Calculated properties

When hexagonal LuOs3B2 in P6/mmm is calculated with GGA-PBE, the formation energy is -0.31 eV/atom. We ran r2SCAN, of the electrons alone, at long wavelengths on orthorhombic SbSeI in Pnma and found that its birefringence is 0.854 and its refractive index is 2.990. When tetragonal BaMg2Hg2 in I4/mmm (wavelength: 555, thickness: 10) is calculated with GGA-PBEsol, the least plasma energy over polarisations is 4.83 eV, the ratio of the second-greatest to the greatest of the three principal plasma energies is 1, the reflectance at 555 nm is 67 %, the plasmonic quality −ε1/ε2 at 555 nm is 1.03, the lightness L* is 86 and the redness a* is 0.00. When NH4I in P4/nmm is calculated with r2SCAN+D4, the theoretical band gap is 4.23 eV.